First-principles data

We ran ωB97M-V//ωB97X-D3(BJ) on gaseous GeCl(OEt) (name: chloro(ethoxo)germanium) and found that its Cl 3p share of the orbital emptied by vertical ionization is 32 %, its Ge 4s share of the orbital emptied by vertical ionization is 28 %, its Ge 4p share of the orbital emptied by vertical ionization is 23 %, its O 2p share of the orbital emptied by vertical ionization is 9 % and its root-mean-square radius of the orbital emptied by vertical ionization is 1.9 Å.
When gaseous NbF4Cl (name: chlorotetrafluoroniobium) is calculated with ωB97M-V//ωB97X-D3(BJ), the Cl 3p share of the orbital emptied by vertical ionization is 86 %, the F 2p share of the orbital emptied by vertical ionization is 11 % and the root-mean-square radius of the orbital emptied by vertical ionization is 1.4 Å.
When gaseous NHCl2 (name: dichloroamine) is calculated with ωB97M-V//ωB97X-D3(BJ), the Cl 3p share of the orbital emptied by vertical ionization is 54 %, the N 2p share of the orbital emptied by vertical ionization is 38 %, the N 2s share of the orbital emptied by vertical ionization is 6 % and the root-mean-square radius of the orbital emptied by vertical ionization is 1.6 Å.
When gaseous YCl3(CO) (name: carbonyltrichloroyttrium) is calculated with ωB97M-V//ωB97X-D3(BJ), the Cl 3p share of the orbital emptied by vertical ionization is 100 % and the root-mean-square radius of the orbital emptied by vertical ionization is 2.6 Å.
We ran ωB97M-V//ωB97X-D3(BJ) on gaseous SnCl2(OMe) (name: dichloro(methoxo)tin) and found that its Cl 3p share of the orbital emptied by vertical ionization is 28 %, its Sn 5s share of the orbital emptied by vertical ionization is 28 %, its Sn 5p share of the orbital emptied by vertical ionization is 22 %, its O 2p share of the orbital emptied by vertical ionization is 15 %, its share of the orbital emptied by vertical ionization that lies outside the free atoms' occupied shells is 4 % and its root-mean-square radius of the orbital emptied by vertical ionization is 2.1 Å.
When gaseous W(tBu)Cl5 (name: (tert-butyl)pentachlorotungsten) is calculated with ωB97M-V//ωB97X-D3(BJ), the Cl 3p share of the orbital emptied by vertical ionization is 36 %, the C 2p share of the orbital emptied by vertical ionization is 32 %, the W 5d share of the orbital emptied by vertical ionization is 20 %, the H 1s share of the orbital emptied by vertical ionization is 8 % and the root-mean-square radius of the orbital emptied by vertical ionization is 2.2 Å.
We ran ωB97M-V//ωB97X-D3(BJ) on gaseous SiH2Cl2 (name: dichlorosilane (DCS)) and found that its Cl 3p share of the orbital emptied by vertical ionization is 63 %, its H 1s share of the orbital emptied by vertical ionization is 32 % and its root-mean-square radius of the orbital emptied by vertical ionization is 2.0 Å.
When gaseous GaCl3(NHMe2) (name: trichloro(dimethylamine)gallium) is calculated with ωB97M-V//ωB97X-D3(BJ), the Cl 3p share of the orbital emptied by vertical ionization is 100 % and the root-mean-square radius of the orbital emptied by vertical ionization is 2.4 Å.
When gaseous YCl3 (name: yttrium trichloride) is calculated with ωB97M-V//ωB97X-D3(BJ), the Cl 3p share of the orbital emptied by vertical ionization is 100 % and the root-mean-square radius of the orbital emptied by vertical ionization is 2.6 Å.
When gaseous SnCl4(NHMe2) (name: tetrachloro(dimethylamine)tin) is calculated with ωB97M-V//ωB97X-D3(BJ), the Cl 3p share of the orbital emptied by vertical ionization is 99 % and the root-mean-square radius of the orbital emptied by vertical ionization is 1.9 Å.
We ran ωB97M-V//ωB97X-D3(BJ) on gaseous YCl3(NHMe2) (name: trichloro(dimethylamine)yttrium) and found that its Cl 3p share of the orbital emptied by vertical ionization is 99 % and its root-mean-square radius of the orbital emptied by vertical ionization is 2.7 Å.
When gaseous GeCl2(NEt2) (name: dichloro(diethylamido)germanium) is calculated with ωB97M-V//ωB97X-D3(BJ) (remark: spin-contaminated), the Cl 3p share of the orbital emptied by vertical ionization is 29 %, the Ge 4p share of the orbital emptied by vertical ionization is 28 %, the Ge 4s share of the orbital emptied by vertical ionization is 27 %, the N 2p share of the orbital emptied by vertical ionization is 9 % and the root-mean-square radius of the orbital emptied by vertical ionization is 1.9 Å.
When gaseous GeHF2Cl (name: chlorodifluorogermane) is calculated with ωB97M-V//ωB97X-D3(BJ), the Cl 3p share of the orbital emptied by vertical ionization is 87 %, the H 1s share of the orbital emptied by vertical ionization is 7 % and the root-mean-square radius of the orbital emptied by vertical ionization is 1.4 Å.
When gaseous ZnCl2(thf) (name: dichloro(tetrahydrofuran)zinc) is calculated with ωB97M-V//ωB97X-D3(BJ), the Cl 3p share of the orbital emptied by vertical ionization is 95 % and the root-mean-square radius of the orbital emptied by vertical ionization is 2.4 Å.
When gaseous SnCl2 (name: tin dichloride) is calculated with ωB97M-V//ωB97X-D3(BJ), the Cl 3p share of the orbital emptied by vertical ionization is 51 %, the Sn 5s share of the orbital emptied by vertical ionization is 29 %, the Sn 5p share of the orbital emptied by vertical ionization is 18 % and the root-mean-square radius of the orbital emptied by vertical ionization is 2.1 Å.
We ran ωB97M-V//ωB97X-D3(BJ) on gaseous GeCl4(PMe3) (name: tetrachloro(trimethylphosphine)germanium) and found that its Cl 3p share of the orbital emptied by vertical ionization is 45 %, its P 3p share of the orbital emptied by vertical ionization is 32 %, its C 2p share of the orbital emptied by vertical ionization is 7 %, its P 3s share of the orbital emptied by vertical ionization is 6 %, its H 1s share of the orbital emptied by vertical ionization is 5 % and its root-mean-square radius of the orbital emptied by vertical ionization is 2.3 Å.
We ran ωB97M-V//ωB97X-D3(BJ) on gaseous ZrCl4(PH3) (name: tetrachloro(phosphine)zirconium) and found that its Cl 3p share of the orbital emptied by vertical ionization is 54 %, its P 3p share of the orbital emptied by vertical ionization is 32 %, its P 3s share of the orbital emptied by vertical ionization is 7 %, its H 1s share of the orbital emptied by vertical ionization is 4 % and its root-mean-square radius of the orbital emptied by vertical ionization is 2.5 Å.
When gaseous C2H5Cl (name: chloroethane) is calculated with ωB97M-V//ωB97X-D3(BJ), the Cl 3p share of the orbital emptied by vertical ionization is 83 %, the H 1s share of the orbital emptied by vertical ionization is 11 %, the C 2p share of the orbital emptied by vertical ionization is 6 % and the root-mean-square radius of the orbital emptied by vertical ionization is 1.4 Å.
When gaseous HfCl4(thf) (name: tetrachloro(tetrahydrofuran)hafnium) is calculated with ωB97M-V//ωB97X-D3(BJ), the Cl 3p share of the orbital emptied by vertical ionization is 98 % and the root-mean-square radius of the orbital emptied by vertical ionization is 2.2 Å.
When gaseous B(SiCl3)Cl2 (name: dichloro(trichlorosilyl)borane) is calculated with ωB97M-V//ωB97X-D3(BJ), the Cl 3p share of the orbital emptied by vertical ionization is 69 %, the B 2p share of the orbital emptied by vertical ionization is 10 %, the Si 3p share of the orbital emptied by vertical ionization is 8 %, the B 2s share of the orbital emptied by vertical ionization is 6 %, the share of the orbital emptied by vertical ionization that lies outside the free atoms' occupied shells is 5 % and the root-mean-square radius of the orbital emptied by vertical ionization is 2.3 Å.
We ran ωB97M-V//ωB97X-D3(BJ) on gaseous GaCl3(C2H4) (name: trichloro(ethylene)gallium) and found that its Cl 3p share of the orbital emptied by vertical ionization is 53 %, its C 2p share of the orbital emptied by vertical ionization is 43 % and its root-mean-square radius of the orbital emptied by vertical ionization is 2.4 Å.
We ran ωB97M-V//ωB97X-D3(BJ) on gaseous AsHCl2 (name: dichloroarsine) and found that its Cl 3p share of the orbital emptied by vertical ionization is 48 %, its As 4p share of the orbital emptied by vertical ionization is 29 %, its As 4s share of the orbital emptied by vertical ionization is 12 %, its H 1s share of the orbital emptied by vertical ionization is 10 % and its root-mean-square radius of the orbital emptied by vertical ionization is 1.9 Å.
We ran ωB97M-V//ωB97X-D3(BJ) on gaseous AlCl3(NH3) (name: amminetrichloroaluminium) and found that its Cl 3p share of the orbital emptied by vertical ionization is 100 % and its root-mean-square radius of the orbital emptied by vertical ionization is 2.3 Å.
We ran ωB97M-V//ωB97X-D3(BJ) on gaseous GeCl2(NMe2) (name: dichloro(dimethylamido)germanium) (remark: spin-contaminated) and found that its Cl 3p share of the orbital emptied by vertical ionization is 30 %, its Ge 4p share of the orbital emptied by vertical ionization is 28 %, its Ge 4s share of the orbital emptied by vertical ionization is 26 %, its N 2p share of the orbital emptied by vertical ionization is 10 % and its root-mean-square radius of the orbital emptied by vertical ionization is 1.9 Å.